ScNbPt2Sn2 (1 0 0) surface in Pmn2_1, film 8.8 angstroms in thickness by DFT (PBEsol) => surface energy σ 1.8 J/m2
NiSnSb (1 0 0) surface in Pmn2_1, film 10.3 angstroms in thickness by DFT (PBEsol) => surface energy σ 1.0 J/m2
CaLaCuGa in F-43m, (110) surface, 5.1 Å film by DFT (PBEsol) => surface energy σ 0.8 J/m2
Ni5Cu (1 0 1) surface in P4/mmm, film 7.2 angstroms in thickness by r2SCAN meta-GGA => surface energy σ 2.3 J/m2
BaCaNi4Ge2 (11-20) surface in P-6m2, film 8.1 angstroms in thickness by r²SCAN+rVV10 (remark: doubtful: it includes the strain energy of another functional's geometry) => surface energy σ 1.4 J/m2
Ag2Cr2SnS6 in C2/m, (110) surface, 10.3 Å film by MACE-MPA-0 (machine-learned potential) => surface energy σ 0.5 J/m2
Ti2Ge (1 0 1) surface in P4/nmm, film 9.7 angstroms in thickness by r2SCAN meta-GGA => surface energy σ 2.4 J/m2
LaScRhSi2 in I-4m2, (100) surface, 8.3 Å film by HSE06 hybrid DFT (remark: doubtful: it includes the strain energy of another functional's geometry) => surface energy σ 1.6 J/m2
Cu2InSn (0 0 1) surface in Pmmn, film 21.3 angstroms in thickness by PET-MAD-S 1.6 (machine-learned potential) => surface energy σ 0.8 J/m2
CoNi2 (0 0 1) surface in Immm, film 3.7 angstroms in thickness by PBEsol+SOC => surface energy σ 2.7 J/m2
Ta2S3 (1 1 0) surface in P2_1/m, film 5.7 angstroms in thickness by r²SCAN+SOC (remark: doubtful: it includes the strain energy of another functional's geometry) => surface energy σ 0.4 J/m2
VWAsP (0 1 0) surface in Pmn2_1, film 17.1 angstroms in thickness by DFT (PBEsol) => surface energy σ 2.2 J/m2
Nb6WPd in I4/mmm, (100) surface, 6.9 Å film by MACE-MPA-0 (machine-learned potential) => surface energy σ 2.1 J/m2
MgHfZrPd (1 1 0) surface in P4mm, film 6.9 angstroms in thickness by HSE06 hybrid DFT (remark: doubtful: it includes the strain energy of another functional's geometry) => surface energy σ 1.7 J/m2
α-B (10-11) surface in R-3m, film 8.0 angstroms in thickness by WC (remark: doubtful: it includes the strain energy of another functional's geometry) => surface energy σ 2.5 J/m2
BaNiSi (1 0 0) surface in P4/nmm, film 6.0 angstroms in thickness by MACE-MPA-0 (machine-learned potential) => surface energy σ 0.6 J/m2
Hg3STe2 (0 1 0) surface in Cmc2_1, film 3.8 angstroms in thickness by DFT (PBEsol) => surface energy σ 0.1 J/m2
ZrV2Ga4 (1 0 1) surface in I4/mmm, film 4.0 angstroms in thickness by DFT-LDA (remark: doubtful: it includes the strain energy of another functional's geometry) => surface energy σ 1.7 J/m2
ZnInSn (1 1 0) surface in F-43m, film 13.9 angstroms in thickness by HISS (remark: doubtful: it includes the strain energy of another functional's geometry) => surface energy σ 0.5 J/m2
TiZn (1 0 1) surface in P4/mmm, film 9.0 angstroms in thickness by PET-MAD-S 1.6 (machine-learned potential) => surface energy σ 1.9 J/m2
Mo3GeSi5 (0 1 0) surface in Imm2, film 4.8 angstroms in thickness by r2SCAN meta-GGA => surface energy σ 2.8 J/m2
CdAl4As4Se (11-20) surface in R3m, film 6.1 angstroms in thickness by DFT-LDA (remark: doubtful: it includes the strain energy of another functional's geometry) => surface energy σ 0.8 J/m2
CoPS (1 1 0) surface in P2_1/c, film 11.3 angstroms in thickness by HISS (remark: doubtful: it includes the strain energy of another functional's geometry) => surface energy σ 2.1 J/m2
RhPdZnAl (1 1 0) surface in P4mm, film 4.3 angstroms in thickness by HSE06 hybrid DFT (remark: doubtful: it includes the strain energy of another functional's geometry) => surface energy σ 1.7 J/m2
ordered Sb2Se1.5Te1.5 (0 1 0) surface in Immm, film 9.1 angstroms in thickness by r2SCAN meta-GGA => surface energy σ 0.1 J/m2
NbRuNiAl (1 1 0) surface in F-43m, film 4.3 angstroms in thickness by SG4 => surface energy σ 2.2 J/m2
Ni3Sn-type La3Al (0001) surface in P6_3/mmc, film 10.7 angstroms in thickness by WC (remark: doubtful: it includes the strain energy of another functional's geometry) => surface energy σ 1.0 J/m2
CsRbAuP in Ama2, (010) surface, 15.2 Å film by PET-MAD-S 1.6 (machine-learned potential) => surface energy σ 0.4 J/m2
Cd3ZnS3Te (11-20) surface in R3m, film 8.3 angstroms in thickness by PET-MAD-S 1.6 (machine-learned potential) => surface energy σ 0.6 J/m2
WSi in P4/nmm, (101) surface, 11.0 Å film by rev-vdW-DF2 (remark: doubtful: it includes the strain energy of another functional's geometry) => surface energy σ 2.8 J/m2
TiRuAgAl (1 0 0) surface in I-4m2, film 7.5 angstroms in thickness by HSEsol (remark: doubtful: it includes the strain energy of another functional's geometry) => surface energy σ 1.7 J/m2
Ba3Pd7In2 (1 0 0) surface in C2/m, film 14.0 angstroms in thickness by r²SCAN+SOC (remark: doubtful: it includes the strain energy of another functional's geometry) => surface energy σ 0.9 J/m2